Calculated properties

Compound  Symmetry  Case  Functional  Remark  Result
Ga2 O3  R-3c  corundum-type structure, in shear on (0001) along [2-1-10], other stresses relaxed  RPBE  the same calculation in r2SCAN missed its lab check  theoretical strength in shear τth (first local maximum of the Cauchy stress) 6.05 GPa
the reaction Ru(EtCp)(dmpd)* → Ru(CH3C(CH)CHC(CH2)CH3)(EtCp)* + H* on Ru(10-15) precovered with 1.2 dmpd per nm²  -  1.69 nm² cell, dmpd: 2,4-dimethylpentadienyl  rev-vdW-DF2  -  breaking C-H bond distance at the TS 1.55 Å; transition-state imaginary-mode wavenumber with immobile slab atoms, sign dropped 854 cm-1; total net Bader charge of the adsorbed species in the TS geometry -0.58 e; ZPE correction to Ea,fwd -0.11 eV
M-phase (P21/c) Hf0.5Zr0.5O2 (001) film with 6 layers of metal ions and vacuum on both sides  -  Hf and Zr in alternate planes, 2×1 cell, bare, doped with 1 Sr for Hf and 1 O vacancy per 53 Å² cell, dopants in the outermost cation layer at the face with the lower vacuum level before doping  LDA on r2SCAN+rVV10 geometries  not checked against measurements; includes a lasting rearrangement of the host  E_sol (from rock-salt SrO, releasing m-HfO2) -1.671 eV per Sr; doping-induced change in the vacuum-level step (face with the higher undoped vacuum level minus face with the lower) 1.25 eV
Cl substituting for Si at the coincidence interface of B20 CoSi(001) with two sheets of graphene  -  substituting for Si 1.0 Å from the interface plane, one solute atom per 0.77 nm², matched at 4:15 surface cells, rotated by 15°, graphene strained by 0.8% and -3%  r2SCAN+rVV10  not checked against measurements; an idealized interface, with no sites tried inside the graphene; r2SCAN probably overstates its magnetism; may not be fully relaxed; the host has moments that may be an artifact; the interface was relaxed in a higher electronic state; the solute relaxes over 1 Å off that site  E_seg relative to a substitutional site in bulk CoSi (negative if bound) -3.74 eV
CCHCHCC adsorbed on the Ir(100) surface  -  -  rev-vdW-DF2  this method missed its lab check  energy of formation from CH4(g) and H2(g) 4.91 eV
quartz (SiO2)  P3221  copper-boron pair (Cu(i)–B(Si)), net spin 0 μB at charge 0 and 1 μB at charge -1  HSE  one charge is never the lowest (negative U)  generalized coordinate change ΔQ, charge states 0/-1 5.17 amu^½ Å; maximum atomic displacement between charge states 0 and -1 0.51 Å
amorphous Al2O3 on amorphous InGaZnO4  -  Ga atom (bonded to 4 O at 1.82 to 1.90 Å; 3.4 Å from the defect's centre; 1.2 Å into the amorphous InGaZnO4 from the interface) at an O vacancy with added H (charge +3; 0.4 Å into the amorphous InGaZnO4 from the interface) in a stack  PBEsol ΔSCF on HSE06 geometries  atoms' shifts narrowly missed their lab check; one small model of the interface; includes a wider rearrangement of the stack; an unsure alignment; atoms move off their sites; the passivant doesn't stay bonded at the defect  Ga 2p chemical shift from the average binding energy in the bulk-like region of the amorphous InGaZnO4 in the absence of the defect 0.93 eV; Ga 2p initial-state shift with respect to the average binding energy in the interior of the amorphous InGaZnO4 without the defect 0.90 eV; Ga 2p binding energy shift arising from final-state effects, relative to the average line inside the amorphous InGaZnO4 in the absence of the defect 0.03 eV
fully OH-capped 4H-SiC(0001) surface, one OH per topmost Si  -  ordered monolayer of the silanetriol C7H10O3Si (O-H* + R-Si(OH)3 → O-Si(OH)2R* + H2O, R = benzyl), 4.88 molecules per nm², 2 per cell  rev-vdW-DF2  this kind of calculation missed its lab check; on the hexagonally stacked one of this polytype's two terraces; such tilts were far too large; the silanes aren't cross-linked  average cant angle of the tails, measured from the surface normal 12 degrees
amorphous 5:1:3 indium-gallium-zinc oxide  -  Ga atom (bonded to 4 O; 3.20 Å from the defect) at interstitial H (charge +1; as a hydroxyl; nearest metals Ga at 2.3 Å, In at 2.5 Å, Ga at 2.8 Å, In at 2.9 Å and Zn at 3.0 Å)  r²SCAN  such values missed their lab check; a learned potential made the glass; includes a lasting rearrangement of the glass  ⁷¹Ga QCC (C_Q) 20.7 MHz; quadrupolar asymmetry 0.36
an O vacancy near the interface of SiO2 on Si(001) (model 2)  -  1.4 Å into the Si from interface 1, total charge 0, reaction: Si-Si + H2S → Si-SH + H-Si  HSE  one path at one site in one model; may include a change elsewhere in the stack; not checked against measurements  energy change from the isolated neutral site and gaseous H2S to the initial state 1.15 eV; relative energy of the transition state (zero: separated neutral site and H2S gas molecule) 2.34 eV; EFS relative to neutral site + H2S(g) 0.6 eV
otherwise H-covered Si(111)  -  band of the antisymmetric deformation of SiH3 bonded to Si (2 modes per cell) at the reacting site after the step Si2H6(g) → Si2H5* + H* (at two neighbouring top atoms (bare Si and bare Si)), 1.2 nm² cell  GGA-PBEsol  the product may have lower forms  intensity-weighted mean harmonic frequency 890 cm-1
interstitial O in amorphous In-Ga-Zn oxide (In:Ga:Zn = 1:4:1)  -  at a site where it rests at charge 0 as a peroxide ion, with O bonded to Ga at 1.94 Å, In at 2.22 Å, and O bonded to Ga at 1.93 Å, Ga at 2.27 Å  HISS  a learned potential made the glass; not checked against measurements, and a related check on crystals missed; a single hole may be bound too weakly; one site in one model; a lower form of another sort isn't counted  (-1/0) acceptor level below the conduction band 2.10 eV; (-2/-1) double acceptor level below the conduction band 2.36 eV; (-1/0) acceptor level above the valence band 1.92 eV; (-2/-1) double acceptor level above the valence band 1.66 eV
an extra In atom in amorphous Ta3N5  -  mean over cells' lowest sites  HSE06 on r2SCAN geometries  not checked against measurements; a learned potential made the glass; charge or spin leaves the guest in some cells; a charge between them is left out, as it didn't stay on the guest  (+1/+3) transition level above the valence band 1.81 eV
amorphous 5:1:6 indium-gallium-zinc oxide  -  O atom (bonded to 1 In, 1 Ga and 2 Zn; 3.09 Å from the defect) at an O vacancy (charge +2; the missing O was bonded to 4 Zn; nearest metals Zn at 2.0 Å, Zn at 2.1 Å, Zn at 2.1 Å, Zn at 2.3 Å and Ga at 3.3 Å)  HSE06 on r2SCAN geometries  such values missed their lab check; a learned potential made the glass; the sign means little, as η is near 1  C_Q (e²qQ/h) of ¹⁷O -2.45 MHz
an intermediate of the gas-phase ligand exchange WOCl4 + In(CH3)3 → WO(CH3)Cl3 + In(CH3)2Cl  -  singlet, with both the old and the new bonds  r2SCAN-D4//ωB97X-D3(BJ)  not checked against measurements  H_rel (298 K, separated reactants as zero) -17.1 kJ mol⁻¹
protolytic elimination of HBr from MoO2Br2 + PH3 to form MoO2(PH2)Br in the gas phase  -  -  transition-state theory with Eckart tunneling on CCSD(T)//ωB97X-D3(BJ)  the same calculation in ωB97M-V missed its lab check on rates; its basis overbinds saddles with such heavy atoms, so the barrier is probably too low  common logarithm of the high-pressure limiting rate coefficient in cm³ molecule⁻¹ s⁻¹ at 100 °C -30.1; common logarithm of the high-pressure limiting rate coefficient in cm³ molecule⁻¹ s⁻¹ at 200 °C -26.5; common logarithm of the high-pressure limiting rate coefficient in cm³ molecule⁻¹ s⁻¹ at 300 °C -24.2; common logarithm of the high-pressure limiting rate coefficient in cm³ molecule⁻¹ s⁻¹ at 400 °C -22.4
the reaction SiH3Cl* → SiH2Cl* + H* on Si-terminated IrSi(011) (axes b < a < c) precovered with 7.6 Si per nm²  -  1.57 nm² cell  optB88-vdW//rev-vdW-DF2  the same calculation in rev-vdW-DF2 missed its lab check on clean surfaces' barriers  activation energy from the adsorbed reactant 0.27 eV; reverse activation barrier from the separately adsorbed products 1.21 eV; ETS relative to the gas-phase reactant -0.18 eV; transition-state energy relative to that on the clean surface, both referenced to the gas phase 0.20 eV
Al2O3/As-terminated In0.5Ga0.5As(001)  -  As atom (bonded to 1 Ga at 2.48 Å, 1 In at 2.69 Å and 1 Al at 2.73 Å; 2.3 Å from the defect's centre; 0.8 Å into the In0.5Ga0.5As from the interface) at an As dangling bond (backed by one Al, one Ga and one In) with added OH (charge -1; spin moment 1 μB; 0.1 Å into the In0.5Ga0.5As from the interface) in a stack  HSE06 ΔSCF  atoms' shifts narrowly missed their lab check; one small model of the interface; the alloy is an ordered stand-in; the mean of any spin-split line; the passivant doesn't stay bonded at the defect; the defect has rebonded away from its first site  As 3d core-level shift relative to the same atom in the defect-free structure -1.17 eV
HF2⁻ attack on a Ge(OH)-OGeOH cluster representing GeO with Ge–O bond rupture in aqueous medium  -  3 further explicit waters, etchant at 1 mol/L, associative path  ωB97M-V/C-PCM//B3LYP-D4  this method missed its lab check  ΔG(separated reactants → reactant complex) at 25 °C 30.8 kJ mol⁻¹; ΔG of the first intermediate (adduct) vs. separated reactants at 25 °C -19.0 kJ mol⁻¹; relative free energy of the second transition structure (H transfer) at 25 °C, with the sum of the isolated reactants set to zero -3.3 kJ mol⁻¹; relative Gibbs energy of the adduct INT2 (25 °C, separated reactants as zero) -16.9 kJ mol⁻¹; Gibbs energy of the third transition state relative to the separated reactants (2 Ge-O bonds form and Ge-O breaks, 25 °C) 37.1 kJ/mol; ΔG of the product complex vs. separated reactants (25 °C) -46.2 kJ mol⁻¹
amorphous Sc2O3  -  one Ar atom, at one cell's lowest site, centred 0.81 Å from the nearest atom of the undisturbed glass, closest contact Ar to O 2.64 Å  r2SCAN on r2SCAN+rVV10 geometries  not checked against measurements; a learned potential made the glass; bonds of the glass change  solution energy E_sol (gas-phase reference, negative = bound) 2.42 eV
α-GaN  -  boron at the gallium position  HSE  -  PL FWHM (300 K, electron capture, initial charge +1) 0.66 eV
amorphous 2:3:1 indium-gallium-zinc oxide  -  Ga atom (bonded to 4 O at 1.82 to 1.89 Å) (the higher in coupling of 2 such), defect-free, quenched sample 7  r²SCAN  such values missed their lab check; a learned potential made the glass  ⁷¹Ga QCC (C_Q) 17.4 MHz; quadrupolar asymmetry 0.33
As1 In1  F-43m  in uniaxial strain normal to (100), lateral lattice held  RPBE  -  true tensile stress at 36% strain 11.5 GPa; true tensile stress at 39% strain 11.5 GPa; true tensile stress at 42% strain 11.4 GPa; true tensile stress at 45% strain 11.2 GPa
alpha-Al2O3  R-3c  chlorine-chlorine pair (Cl(O)–Cl(O)), charge +1, spin 1/2, about C1 symmetry, nucleus: O with 4 Al at 1.80 to 2.01 Å, 1.8 Å from the atom with the most spin  r2SCAN on HSE06 geometries  this charge is never the stable one  Voronoi spin population of the atom 0.036 electrons
w-AlN  -  zinc-beryllium pair (Zn(Al)–Be(Al)), in its lowest form at each charge  DD-r2SCAN  the spin is unsure; not checked against measurements  (-1/0) acceptor level above the valence band 1.36 eV; pressure coefficient of the (0/-1) transition level relative to the valence band maximum -14 meV/GPa; shift per unit pressure of the (0/-1) trap depth measured from the conduction band edge, EC − ET 58 meV/GPa
interstitial Cl in amorphous Ga-Zn-O with an Ga/Zn atomic ratio of 1/1  -  mean over sites  HISS + transition-state theory with r2SCAN prefactors  a learned potential made the glass; not checked against measurements; a lower hop is often missed; one hop doesn't show how mobile it is  log10 k_hop for Cl relocating by its lowest-barrier hop, k in s⁻¹, q = -1, 100 °C -5.9; log10 k_hop for Cl relocating by its lowest-barrier hop, k in s⁻¹, q = -1, 250 °C -0.6; log10 k_hop for Cl relocating by its lowest-barrier hop, k in s⁻¹, q = -1, 400 °C 2.4
aqueous reaction of HF with B(OH)2-OSi(OH)3 (a model cluster for borosilicate glass) that breaks the B–O bond  -  1 further explicit water, etchant at 1 mol/L, associative path  ωB97M-V/C-PCM//B3LYP-D4  this method missed its lab check; the change with temperature is unreliable  log10 k (Eyring, per bond, k in s⁻¹, 80 °C, 1 M etchant) 0.1
amorphous ZrO2 on amorphous Al2O3  -  O atom (bonded to 3 Zr at 2.05 to 2.11 Å; 3.4 Å from the defect's centre; 4.9 Å into the amorphous ZrO2 from the interface) at interstitial H (charge +1; 4.1 Å into the amorphous ZrO2 from the interface) in a stack  HSE06 ΔSCF  atoms' shifts narrowly missed their lab check; one small model of the interface  O 1s chemical shift from the average binding energy in the bulk-like region of the amorphous ZrO2 in the absence of the defect 0.27 eV
diffusion of the pair of substitutional As and a vacancy on Si sites along the (103)[010] symmetric tilt grain boundary in C11b WSi2  -  -  r²SCAN  not checked against measurements  segregation energy referenced to the identical defect in bulk WSi2 (negative values favor segregation) -1.23 eV
wurtzite Al0.67Sc0.33N(0001) film sandwiched between two Mo(110) electrodes under short-circuit boundary conditions  -  8 cation planes thick, ordered alloy with zigzag chains of the rarer cation, at -2% biaxial strain, bcc Mo strained to fit the film, abrupt single-domain model  r2SCAN+rVV10  this method missed its lab check; the electrode is strained by up to 6.3%; includes any change in the interface's bonding  electron barrier change ΔΦn upon polarization switching (away from the electrode minus toward it) -0.65 eV; effective screening length λ_eff -0.023 Å
ordered Hf0.5Zr0.5O2  Pc  vacancy on the hafnium sublattice, net spin 0 μB at charge 0 and 1 μB at charge -1  r²SCAN  the same atoms are lower as another defect; a lower electronic state was found; the carrier changes its orbital on the way; one vibration describes it poorly; from an extrapolated curve; such barriers missed their lab check, and real ones can be far lower  electron capture barrier Eb (classical, CCD, initial charge state q = 0) 0.00 eV
Al1 Nb3  Pm-3n  freestanding nanowire (growth direction [110], diameter 0.86 nm), 24 atoms per repeat, as Al6Nb18, 300 K, current along the wire  PBEsol + non-self-consistent spin-orbit coupling on rescaled r2SCAN geometries  not checked against measurements; functionals differ widely on its moments; run without spin, though it may be magnetic  ballistic conductance 1.74 G₀; ballistic conductance normalised to cross-sectional area 0.239 ×10¹⁵ S/m²; per-area ballistic conductance ratio (G/A)/(G/A)_bulk 0.256; relative conductivity σ/σ_bulk (constant-τ approximation, same τ for both) 0.108